According to r²SCAN on r²SCAN+rVV10 geometries, a surface Ni atom (bonded to 6 Al and 4 Ni, and to Si of the adsorbate; 0.1 Å below the adsorbate-free surface's top heavy atom) beside intact adsorbed SiH3 on bare NiAl(110) (coverage 1.08 per nm²) has an initial-state Bader charge of Ni (no core hole) of -1.74 e and a Bader charge on Ni in the core-hole state, including the charge of the hole of -0.92 e. At the r²SCAN on r²SCAN+rVV10 geometries level, a surface Ni atom (bonded to 4 Si, and to N of the adsorbate; 0.4 Å above the adsorbate-free surface's top heavy atom) beside reacted N2O (split into N2 (on Ni) and O (on Si)) on pristine (010) facet of Pnma NiSi (smallest lattice constant b) (adsorbate coverage of 0.89 per nm²) (remark: the thin slab distorts; the surface is metastable, as it has a lower form; other products may be lower) shows an initial-state Bader charge of Ni (no core hole) of -0.23 e and a Bader charge on Ni in the core-hole state, including the charge of the hole of 0.07 e.